Compound; Space group; Case; Theory; Remark; Result
amorphous ternary oxide containing indium and zinc in a mole ratio of 2 to 1; -; "O atom (bonded to 3 In and 1 Zn; to 4 In and 1 Zn without the defect; 4.00 Å from the defect) at an O vacancy holding two H (charge +2; as one H on metal and a hydroxyl; the missing O was bonded to 2 In and 2 Zn; nearest metals Zn at 2.2 Å, In at 2.2 Å, Zn at 2.3 Å, In at 2.6 Å and In at 2.9 Å)"; LAK on r2SCAN geometries; "such values missed their lab check; a learned potential made the glass; includes a lasting rearrangement of the glass"; nuclear quadrupole coupling constant C_Q of ¹⁷O -1.46 MHz
gaseous MoSF3; -; name: trifluorosulfidomolybdenum; G0W0@ωB97X-D3(BJ)//ωB97X-D3(BJ); not checked against measurements; "IE of occupied level 1, numbered from the top with degenerate levels merged 9.0 eV; IE of occupied level 2, numbered from the top with degenerate levels merged 11.2 eV; IE of occupied level 3, numbered from the top with degenerate levels merged 11.4 eV; IE of occupied level 4, numbered from the top with degenerate levels merged 11.8 eV; IE of occupied level 5, numbered from the top with degenerate levels merged 12.6 eV; IE of occupied level 6, numbered from the top with degenerate levels merged 15.3 eV"
pristine Al(111); -; "band of the C-C stretch of CH bonded to two C and Ru (mixed with the bend of CH bonded to two C and Ru; the higher in wavenumber of 2 such; 2 modes per cell) at the reacting site after the step RuCp2 → Ru(C5H5)* + C5H5*, 1.1 nm² supercell"; r2SCAN+rVV10; "such values missed their lab check in r2SCAN+rVV10; the product may have lower forms"; "intensity-weighted harmonic frequency ΣI_iω_i/ΣI_i 1366 1/cm; harmonic frequency ω of the deuterated analog (D for H) 1333 1/cm"
monoclinic zirconium(IV) oxide; P2₁/c, no. 14; O self-interstitial neighboring a Ti atom occupying a Zr lattice site (Oᵢ–Ti_{Zr}), charge +1, spin 1/2, about C1 symmetry, nucleus: O with 3 Zr at 2.05 to 2.15 Å and 1 O at 2.36 Å, 2.36 Å from the atom with the most spin; PBEsol on HSE06 geometries; -; "isotropic hyperfine parameter a for ¹⁷O -15.2 MHz; anisotropic part b of the ¹⁷O hyperfine interaction (A∥ = a_iso + 2b) -15.1 MHz; ¹⁷O quadrupole coupling constant 0.93 MHz; ∫(ρ↑ − ρ↓) dV over the atom's Voronoi cell 0.094 electrons"